Simulation summary

With PBE+D3, we obtain for a Hg_Al center (next to 3 As and 1 P) in GaAl2P2As (No. 156) (1 in 8) (remark: doubtful: the cell isn't fully relaxed) a calculated widest band gap in the vicinity of the Fermi level of 0.816 eV and a calculated HOMO-LUMO energy gap ΔE_HL of 0.000 eV.
Calculations on a sheet of La2GeBr2 (R-3m) (1 layer) with rev-vdW-DF2 yield an ionization potential (IP) of 4.89 eV.
Calculations on corundum-type In2O3(10-11) (4.6 Å film) with RPBE yield a specific surface energy of 0.94 J m-2.
With PET-MAD-S 1.6 (machine-learned potential), we obtain for an Al_In center (site 2 of 2) in InGa2N3 (No. 146) (1 in 4) a substitution energy of -3.33 eV.
Calculations on Ta substituting for W (site 1 of 2) in WSiC2 (P3m1) (1 in 8) with vdW-DF-cx (remark: doubtful: it includes the strain energy of another functional's geometry) yield a substitution energy of -0.94 eV.
Calculations on a N_O center (site 5 of 5) in SiO2 (No. 5) (12.5% N) with DFT (r2SCAN) yield a unit cell dimension a of 6.877 Å, a unit cell dimension b of 7.594 Å, a lattice parameter c of 6.922 Å, an average nearest-neighbor distance at the 2-coordinate dopant site of 1.682 Å and a relative change in volume per atom of 3.218 %.
Calculations on a two-dimensional crystal of ordered Hf0.8Zr0.2Se2 (No. 12) (2 layers) with r2SCAN+D3(BJ) yield a conduction band minimum below the vacuum level of 5.05 eV.
With MACE-MPA-0 (machine-learned potential), we obtain for GdFe2Ge2 (No. 139) (remark: doubtful: it relaxed to a cell whose proportions differ from the given one's by over 8%) a mean atomic volume of 16.2 Å3/atom.
Calculations on Ge2SbBiS5 (P3m1) with r2SCAN+rVV10 yield a calculated band gap of 0.65 eV.
With Stillinger-Weber (force field), we obtain for ordered ZnS0.4Te0.6 (No. 160) a bulk elastic modulus of 88 GPa.
Experiment gives bulk GaP (zincblende, F-43m) a band gap of 2.25 eV (300 K). Calculations on the (110) surface of zinc-blende GaP (F-43m) (15.6 Å film) with HSE06@PBE yield a calculated band gap of 1.82 eV.
Calculations on a Hf_In center in ordered In0.75Ga0.25N (No. 215) (1 in 12) with DFT (PBEsol) (remark: doubtful) yield a substitution energy of -3.26 eV.